Calculated properties

1. Cl6 Mn1 Sr1 in C2/c, no. 15: hybrid DFT (HSE06) calculated least direct gap 1.94 eV